Computed values

Compound	System	Functional	Remark	Result
amorphous SiO2 with 4.1 OH/nm²	reaction O-H* + HfCp(NMe2)3 → O-Hf(C5H5)(NMe2)2* + HNMe2 (HfCp(NMe2)3 = (cyclopentadienyl)tris(dimethylamido)hafnium) at a full inhibitor layer of (dimethylamino)dimethyl(octyl)silane (bound by SiMe2(nOct)(NMe2) + H* → SiC10H23* + C2H7N; 2.8 per nm²), less one molecule per cell,, 1.45 nm² cell	ωB97M-V//r2SCAN+rVV10	not checked against measurements; one patch of a glass that a learned potential made; the reference layer relaxed to a lower form; the slab has a lower form	reaction energy (from the separated reactants to the adsorbed products) -1.14 eV
amorphous HfO2 with 6.7 OH/nm²	reaction O-[C2H6ClSi]* + HfCl4 → O-HfCl3* + [C2H6ClSi]Cl at a full inhibitor layer of dichlorodimethylsilane (bound by SiMe2Cl2 + H* → SiC2H6Cl* + HCl; 3.3 per nm²), 1.19 nm² cell	optB88-vdW//r2SCAN+rVV10	not checked against measurements; one patch of a glass that a learned potential made	reaction energy (from the separated reactants to the adsorbed products) -0.21 eV; reaction energy (from the separated reactants to the separated products) 0.52 eV